the SnS-type SnTe monolayer (+2% equibiaxial strain, uniform 180° polarization switching, no cell relaxation) was studied in HSE06 on r2SCAN+rVV10 geometries (remark: not checked against measurements; not at this method's own saddle), where its transition barrier between opposite polarization states equals 22.81 meV per 4-atom cell. a one-monolayer-thick SnS nanosheet adopting the SnS structure type (uniform polarization reversal at fixed lattice) was studied in RPA@PBEsol on r2SCAN+rVV10 geometries (remark: not checked against measurements; not at this method's own saddle), where its transition barrier between opposite polarization states equals 91.54 meV per 4-atom cell. the SnS-type GeSe monolayer (-2% equibiaxial strain, uniform 180° polarization switching, no cell relaxation) was studied in DFT (r2SCAN) (remark: not checked against measurements; the gap closes away from the polar form, so it's sensitive to the k-mesh), where its transition barrier between opposite polarization states equals 448.52 meV per 4-atom cell. Within DFT (r2SCAN), an SnS-type monolayer of SnSe (at +1% biaxial strain, uniform polarization reversal at fixed lattice) (remark: not checked against measurements) is found to have a transition barrier between opposite polarization states of 131.94 meV per 4-atom cell. the SnS-type GeS monolayer (at +2% strain along the armchair axis with the other axis held, uniform polarization reversal at fixed lattice) was studied in DFT (r2SCAN) (remark: not checked against measurements), where its transition barrier between opposite polarization states equals 751.26 meV per 4-atom cell.